Calculated properties

| Formula | Space group | Case | Theory | Result |
|---|---|---|---|---|
| SrAg2Al5 | Immm | Li substituting for Ag, 1 in 8 | DFT (r2SCAN) | lattice parameter along the a axis 4.167 Å; cell length b 7.505 Å; c 10.11 Å; average distance from the impurity site to the 7 nearest atoms 2.642 Å; ΔV/V (per-atom volumes) -0.294 % |
| ordered PbS0.875Se0.125 | No. 65 | - | DFT (r2SCAN) | lattice parameter along the a axis 8.486 Å; cell length b 24.00 Å; c 4.243 Å |
| ScGa2AlN4 | No. 115 | - | DFT (r2SCAN) | lattice parameter along the a axis 3.230 Å; c 9.125 Å |
| SnGeSb4Te8 | - | As replacing Te (site 1 of 4) in a sheet, site fraction 1/16 | DFT (r2SCAN) | lattice parameter along the a axis 4.261 Å; cell length b 7.508 Å; z_max − z_min of the atomic positions 10.90 Å; average distance from the impurity site to the 6 nearest atoms 2.946 Å; relative change in area per atom -0.605 % |